Calculated properties

Q: What does r2SCAN+rVV10 with HSE06 band edges give for monoclinic Ba2ZnO3 (001) deposited on hexagonal CuScO2 (11-20)?
A: The VBO (film relative to the substrate) is -1.24 eV and the CBO (film relative to the substrate) is -0.42 eV.

Task: estimate the HSE06 result for P-4m2 AlInP2(100) [zincblende (110)] on I-42d ZnSnAs2(110) (remark: not checked against measurements).
Answer: VBO (film relative to the substrate) -0.82 eV and CBO (film relative to the substrate) 0.71 eV

Q: What does r2SCAN+rVV10 with HSE06 band edges give for P-4m2 InGaSb2(001) [zincblende (100)] on I-4 ZnGa2Te4(001)?
A: The VBO (film relative to the substrate) is 1.22 eV and the CBO (film relative to the substrate) is -0.21 eV.

Q: What does r2SCAN+rVV10 with HSE06 band edges give for tetragonal Cu2CdGeTe4 (001) deposited on monoclinic HfS3 (001)?
A: The VBO (film relative to the substrate) is 1.55 eV and the CBO (film relative to the substrate) is 0.13 eV.

Task: estimate the r2SCAN+rVV10 with HSE06 band edges result for cubic GaN (110) deposited on monoclinic HfS3 (001).
Answer: VBO (film relative to the substrate) 0.52 eV and CBO (film relative to the substrate) 1.58 eV

Q: What does r2SCAN+rVV10 with HSE06 band edges give for cubic SiC2N4 (110) deposited on cubic CuBr (110)?
A: The VBO (film relative to the substrate) is -2.05 eV and the CBO (film relative to the substrate) is 1.33 eV.

Q: What does r2SCAN+rVV10 with HSE06 band edges give for tetragonal SnO (001) deposited on cubic MgSc2S4 (100)?
A: The VBO (film relative to the substrate) is 2.31 eV and the CBO (film relative to the substrate) is -0.05 eV.

Q: What does r2SCAN+rVV10 with HSE06 band edges give for cubic ZnSe (110) deposited on tetragonal AgAlS2 (101)?
A: The VBO (film relative to the substrate) is 0.40 eV and the CBO (film relative to the substrate) is -0.45 eV.

Q: What does r2SCAN+rVV10 with HSE06 band edges give for tetragonal InGaP2 (112) [zincblende (110)] deposited on tetragonal ZnSnAs2 (110), lattice match 3 (remark: not checked against measurements)?
A: The VBO (film relative to the substrate) is -0.50 eV and the CBO (film relative to the substrate) is 0.64 eV.

Task: estimate the r2SCAN+rVV10 with HSE06 band edges result for P4/nmm ThOS(001) on P21/m HfSe3(001).
Answer: VBO (film relative to the substrate) -0.85 eV and CBO (film relative to the substrate) 0.17 eV

Q: What does r2SCAN+rVV10 give for tetragonal AgInSe2 (110) deposited on tetragonal ZnSnAs2 (110) (remark: not checked against measurements)?
A: The VBO (film relative to the substrate) is -0.44 eV and the CBO (film relative to the substrate) is -0.38 eV.

Task: estimate the r2SCAN+rVV10 with HSE06 band edges result for cubic AlP (110) deposited on orthorhombic ScAlN2 (110) [wurtzite (10-10)].
Answer: VBO (film relative to the substrate) 1.18 eV and CBO (film relative to the substrate) -0.77 eV